Computed values

compound	system	theory	remark	height of Cl relative to the top atomic plane of the clean surface [Å]	shortest Cl–Mo distance [Å]	shortest Cl–Si distance [Å]	Bader effective charge of Cl [e]
Cl occupying a subsurface interstitial site under the tetragonal MoSi2(110) surface with mixed Mo/Si termination	1.9 Cl/nm², most stable site at a depth of 2.15–4.3 Å	rev-vdW-DF2	metastable, as a structure with a displaced host atom lies over 1 eV lower	-3.38	2.20	2.21	-1.05